{"compound": "Nb5Se8", "space_group": "C2/m", "system": "(100) surface", "method": "r2SCAN+rVV10", "work function [eV]": 5.70}